Calculated properties

crystal & symmetry & case & method & remark & result \\
\hline
zinc-blende beryllium selenide & - & applied [001]–[110] shear of +3.38% & WC & - & strain energy 4.016 meV/atom; shear stress 2.236 GPa \\
KNaLiVTe4 & I-4 & - & DFT-LDA & doubtful: the gap is so narrow that the bands may be inverted & electron band mass 0.46 m_0 \\
LaScAg2F8 & I4/mmm & - & BLYP & doubtful & direction-averaged hole mass m_h (harmonic mean) 8.890 m_0 \\
trigonal Li3CeBi2 & P-3m1, No. 164 & biaxially strained by -0.75% in the (10-10) plane & DFT-LDA & - & calculated VBM–CBM gap 0.00 eV \\